First-principles data

| crystal | space group | system | functional | resistivity at 300 K [μΩ cm] |
|---|---|---|---|---|
| tetragonal WPtCu | P4/nmm | - | DFT-PBEsol | 10.8 |
| orthorhombic TiZn | Pmma | on the lattice of TiAl | DFT-r2SCAN | 40.6 |